compound & symmetry & system & theory & calculated band gap [eV] & expt. \\
\hline
tetragonal CaPt$_2$BP & I4mm & lattice fixed to that of CaCo$_2$BP & LDA & 0.00 & - \\
InGa2AlSb4 & I-4 & - & DD-RSH-CAM & 0.85 & - \\
Ga2O3 & Ia-3 & at 4.5 GPa & optB88-vdW & 2.77 & Ga2O3 (β, C2/m) at ambient pressure: band gap = 4.8 eV (298 K) \\
tetragonal MoCuAl & I4mm & - & HSE03+SOC & 0.00 & - \\
hexagonal BaPt$_3$Ag$_2$ & P6/mmm & - & HSEsol & 0.00 & - \\
Hf2MoSiC4 & P3m1 & +1.5% uniaxial strain along [1-100] & r²SCAN+SOC & 0.00 & - \\
InGaSTe2 & Cc & -1.5% biaxial strain in the (001) plane & GW (G0W0 from HSE06) & 2.46 & - \\
orthorhombic La$_2$NiZn & Amm2 & +1.5% (001) biaxial strain & MS0 & 0.00 & - \\